Computed values

trigonal C$_{3}$Y$_{2}$Zr (No. 164) by PBEsol => volume 14.7 Å³ per atom
cubic CsH$_{3}$Sr (No. 221), uniaxially strained by +2% along [001], zero transverse strain by PBEsol (remark: without LO-TO splitting) => highest zone-center phonon 1058 cm⁻¹
tetragonal C$_{4}$H$_{12}$Cl$_{2}$CoN$_{20}$ (No. 104), external pressure of 4 GPa by r²SCAN => largest spin moment on one atom 0.889 μB
monoclinic Ba$_{3}$SSnTe$_{3}$ (No. 8) by r²SCAN (remark: doubtful) => hole mass (harmonic mean over directions) 3.372 m_e
trigonal Ge$_{2}$TaZr$_{3}$ (No. 164) by SG4 => formation energy -0.57 eV per atom
MgHg3Se2Te2 (Cmm2) by TASK => computed smallest direct gap 0.894 eV
monoclinic As$_{3}$F$_{3}$In$_{2}$Sc$_{2}$ (No. 5) by r²SCAN => volume 22.0 Å³ per atom
orthorhombic Al$_{2}$Mn$_{3}$Si (No. 65) by r2SCAN+rVV10 => volume 12.6 Å³ per atom
tetragonal BiKSr (No. 129) by LDA (remark: doubtful) => hole mass (harmonic mean over directions) 1.102 m_e
rhombohedral Cd$_{2}$S$_{3}$SeZn$_{2}$ (No. 160) by PET-MAD-S 1.6+D3(BJ) (machine-learned potential) => formation energy -0.88 eV per atom
monoclinic BaBi$_{2}$ (No. 11) by MACE-MPA-0 (machine-learned potential) (remark: without LO-TO splitting) => highest zone-center phonon 100 cm⁻¹
27H-SiC (P3m1), +0.5% uniaxial strain along [11-20] by DD-RSH-CAM => computed band gap 3.00 eV; vs experiment: unstrained SiC (phase not stated): band gap = 2.3 eV (298 K, one of two polymorphs)
CsRbPdSi2 (P3m1) by vdW-DF-C09 => bulk modulus 22 GPa
rhombohedral Al$_{2}$NiRu$_{4}$W (No. 166), +2.4% (10$\bar{1}$0) biaxial strain by HSE06 => computed band gap 0.00 eV
monoclinic C$_{10}$H$_{8}$As$_{3}$O$_{6}$V (No. 5) by rev-vdW-DF2 => electron effective mass 1.03 electron masses
orthorhombic Ag$_{3}$La$_{4}$Ru (No. 25) by PBEsol => bulk modulus 58 GPa